{"formula": "monoclinic hafnium oxide", "case": "C_O–Si_Hf pair, at the O site with 4 Hf neighbors (average distance 2.20 Å), spin moment 0 μB in the 0 charge state and 1 μB in the -1 charge state", "xc": "HISS", "remark": "it has rearranged away from the named sites; one charge is never the lowest (negative U); a lower electronic state was found; one vibration describes it poorly; from an extrapolated curve; such barriers missed their lab check, and real ones can be far lower", "classical electron trapping barrier from configuration-coordinate potential energy curves, defect charge 0 before capture [eV]": 0.03, "activation barrier for capture of an electron at charge 0, Marcus model [eV]": 0.00}
{"formula": "wurtzite GaN", "sg": "P63mc", "case": "vacancy of Ga next to interstitial F, net spin 1 μB at charge -1 and 0 μB at charge -2", "xc": "HSE06", "remark": "the carrier changes its orbital on the way; such barriers missed their lab check, and real ones can be far lower", "classical electron trapping barrier from configuration-coordinate potential energy curves, defect charge -1 before capture [eV]": 0.13, "activation barrier for capture of an electron at charge -1, Marcus model [eV]": 0.16, "non-radiative hole-capture barrier by Marcus theory, starting from charge state -2 [eV]": 0.72}
{"formula": "InGaZnO4", "sg": "P2/m", "case": "interstitial O next to interstitial O, with its cations ordered, net spin 1 μB at charge +1 and 0 μB at charge 0", "xc": "DD-r2SCAN", "remark": "one charge is never the lowest (negative U); the pair isn't bound at some charges; one vibration describes it poorly; the carrier changes its orbital on the way; such barriers missed their lab check, and real ones can be far lower", "classical electron trapping barrier from configuration-coordinate potential energy curves, defect charge +1 before capture [eV]": 0.38, "activation barrier for capture of an electron at charge +1, Marcus model [eV]": 0.26, "non-radiative hole-capture barrier by Marcus theory, starting from charge state 0 [eV]": 0.02}
{"formula": "anatase TiO2", "sg": "I41/amd", "case": "Sn on Ti's site, net spin 1 μB at charge +1 and 0 μB at charge 0", "xc": "HISS", "remark": "the host also self-traps holes; such barriers missed their lab check, and real ones can be far lower", "classical barrier to hole trapping by the defect in charge state 0, from configuration-coordinate curves [eV]": 0.02, "non-radiative hole-capture barrier by Marcus theory, starting from charge state 0 [eV]": 0.02}
{"formula": "zinc-blende GaAs", "sg": "F-43m", "case": "Ga on As's site next to a vacancy of As, net spin 0 μB at charge +1 and 1 μB at charge 0, in a metastable form at charge 0", "xc": "HSE06", "remark": "such barriers missed their lab check, and real ones can be far lower", "classical barrier to hole trapping by the defect in charge state 0, from configuration-coordinate curves [eV]": 0.11}
{"formula": "diamond cubic Si", "sg": "Fd-3m", "case": "Bi on Si's site next to Te on Si's site, net spin 0 μB at charge +3 and 1 μB at charge +2", "xc": "HSE06", "remark": "one charge is never the lowest (negative U); the pair isn't bound at some charges; such barriers missed their lab check, and real ones can be far lower", "classical barrier to hole trapping by the defect in charge state +2, from configuration-coordinate curves [eV]": 0.00, "non-radiative hole-capture barrier by Marcus theory, starting from charge state +2 [eV]": 0.00}
{"formula": "4H-silicon carbide", "case": "As_Si–Hᵢ pair, h configuration on the Si sublattice, M(q = +2) = 0 μ_B, M(q = +1) = 1 μ_B, with the q = +1 state metastable", "xc": "DD-r2SCAN", "remark": "one charge is never the lowest (negative U); the pair isn't bound at some charges; one vibration describes it poorly; from an extrapolated curve; such barriers missed their lab check, and real ones can be far lower", "classical electron trapping barrier from configuration-coordinate potential energy curves, defect charge +2 before capture [eV]": 0.01, "activation barrier for capture of an electron at charge +2, Marcus model [eV]": 0.06, "non-radiative hole-capture barrier by Marcus theory, starting from charge state +1 [eV]": 0.00}
{"formula": "α-quartz silica", "case": "Zr_Si–Hᵢ pair, μ_tot(q = 0) = 1 μB, μ_tot(q = -1) = 0 μB, q = -1 in a metastable atomic configuration", "xc": "HISS", "remark": "one charge is never the lowest (negative U); one vibration describes it poorly; such barriers missed their lab check, and real ones can be far lower", "classical electron trapping barrier from configuration-coordinate potential energy curves, defect charge 0 before capture [eV]": 0.13, "activation barrier for capture of an electron at charge 0, Marcus model [eV]": 0.02, "non-radiative hole-capture barrier by Marcus theory, starting from charge state -1 [eV]": 0.81}
{"formula": "HfSiO₄ (hafnium silicate)", "sg": "I4₁/amd, No. 141", "case": "Zn_Hf defect, overall spin moment 1 μB when the defect charge is +1, 0 μB when it is 0", "xc": "HSE06", "remark": "the same atoms are lower as another defect; the carrier changes its orbital on the way; from an extrapolated curve; such barriers missed their lab check, and real ones can be far lower", "classical barrier to hole trapping by the defect in charge state 0, from configuration-coordinate curves [eV]": 0.11, "non-radiative hole-capture barrier by Marcus theory, starting from charge state 0 [eV]": 0.13}
{"formula": "monoclinic gallium oxide", "case": "Al_Ga–Va_O pair, O site: 3-fold Ga coordination, mean distance 1.91 Å, Ga site: 6-fold O coordination, mean distance 2.00 Å, net moment 0 μB (q = +2) and 1 μB (q = +1), metastable geometry for q = +2", "xc": "DD-r2SCAN", "remark": "one charge is never the lowest (negative U); the pair isn't bound at some charges; one vibration describes it poorly; from an extrapolated curve; such barriers missed their lab check, and real ones can be far lower", "classical electron trapping barrier from configuration-coordinate potential energy curves, defect charge +2 before capture [eV]": 0.07, "activation barrier for capture of an electron at charge +2, Marcus model [eV]": 0.03}
{"formula": "monoclinic zirconia", "case": "Sr_Zr defect, overall spin moment 1 μB when the defect charge is +1, 0 μB when it is 0", "xc": "HSE06", "remark": "the same atoms are lower as another defect; the host also self-traps holes; from an extrapolated curve; such barriers missed their lab check, and real ones can be far lower", "classical barrier to hole trapping by the defect in charge state 0, from configuration-coordinate curves [eV]": 0.04, "non-radiative hole-capture barrier by Marcus theory, starting from charge state 0 [eV]": 0.05}
{"formula": "wurtzite aluminum nitride", "sg": "P6₃mc, No. 186", "case": "Re_Al defect, overall spin moment 1 μB when the defect charge is +1, 0 μB when it is 0", "xc": "r2SCAN", "remark": "such barriers missed their lab check, and real ones can be far lower", "classical electron trapping barrier from configuration-coordinate potential energy curves, defect charge +1 before capture [eV]": 1.08, "activation barrier for capture of an electron at charge +1, Marcus model [eV]": 0.79, "non-radiative hole-capture barrier by Marcus theory, starting from charge state 0 [eV]": 1.47}
{"formula": "rock salt magnesium oxide", "case": "Sn_Mg defect, overall spin moment 1 μB when the defect charge is +1, 0 μB when it is 0", "xc": "HISS", "remark": "one charge is never the lowest (negative U); from an extrapolated curve; such barriers missed their lab check, and real ones can be far lower", "classical electron trapping barrier from configuration-coordinate potential energy curves, defect charge +1 before capture [eV]": 0.26}
{"formula": "alpha-alumina", "case": "Au_Al defect, overall spin moment 2 μB when the defect charge is 0, 1 μB when it is -1", "xc": "DD-r2SCAN", "remark": "such barriers missed their lab check, and real ones can be far lower", "classical barrier to hole trapping by the defect in charge state -1, from configuration-coordinate curves [eV]": 2.39, "non-radiative hole-capture barrier by Marcus theory, starting from charge state -1 [eV]": 1.65}
{"formula": "Si2N2O", "sg": "Cmc21", "case": "Ni on Si's site, net spin 5 μB at charge +1 and 4 μB at charge 0", "xc": "DD-r2SCAN", "remark": "the spin is unsure; from an extrapolated curve; such barriers missed their lab check, and real ones can be far lower", "classical barrier to hole trapping by the defect in charge state 0, from configuration-coordinate curves [eV]": 0.05}
{"formula": "HfZrO4", "sg": "Pc", "case": "Fe on Hf's site, net spin 5 μB at charge -1 and 4 μB at charge -2", "xc": "r2SCAN", "remark": "such barriers missed their lab check, and real ones can be far lower", "classical electron trapping barrier from configuration-coordinate potential energy curves, defect charge -1 before capture [eV]": 0.17, "activation barrier for capture of an electron at charge -1, Marcus model [eV]": 0.15}
{"formula": "cubic BN", "sg": "F4̄3m", "case": "Zn substitutional on B, net magnetization 1 μB (q = 0), 0 μB (q = -1)", "xc": "HSE06", "remark": "from an extrapolated curve; such barriers missed their lab check, and real ones can be far lower", "classical barrier to hole trapping by the defect in charge state -1, from configuration-coordinate curves [eV]": 0.24}
{"formula": "wurtzite zinc oxide", "case": "Cu_Zn–Va_Zn pair, overall spin moment 4 μB when the defect charge is +1, 3 μB when it is 0", "xc": "DD-r2SCAN", "remark": "the spin is unsure; a lower electronic state was found; the carrier changes its orbital on the way; from an extrapolated curve; such barriers missed their lab check, and real ones can be far lower", "classical electron trapping barrier from configuration-coordinate potential energy curves, defect charge +1 before capture [eV]": 0.56, "classical barrier to hole trapping by the defect in charge state 0, from configuration-coordinate curves [eV]": 0.00}